First-principles data

| formula | symmetry | system | theory | remark | result |
|---|---|---|---|---|---|
| amorphous InGaZnO4 | - | Zn atom (bonded to 5 O; to 4 O without the defect; 2.60 Å from the defect) at an O vacancy holding one H (charge +1; as H on metal; the missing O was bonded to 1 In, 1 Ga and 2 Zn; nearest metals Ga at 1.9 Å, In at 2.3 Å, Zn at 2.6 Å, Zn at 3.1 Å and In at 3.6 Å) | r2SCAN | such values missed their lab check; a learned potential made the glass; includes a lasting rearrangement of the glass; the sign means little, as η is near 1 | C_Q(⁶⁷Zn) -30.0 MHz; asymmetry parameter η of the electric field gradient tensor 0.98 |
| alpha-quartz SiO2 | P3221 | Cu_i defect, charge 0, spin 1/2, about C2 symmetry, nucleus: O with 2 Si at 1.63 to 1.64 Å and 1 Cu at 2.15 Å, 2.15 Å from the atom with the most spin, mean of 2 alike | DD-PBE0 on HSE06 geometries | this charge is never the stable one | ¹⁷O A_iso -17.7 MHz; ¹⁷O dipolar hyperfine coupling T (A∥ = a_iso + 2T) -1.56 MHz; ¹⁷O NQCC -5.23 MHz; net unpaired spin inside the atomic Voronoi polyhedron 0.013 electrons |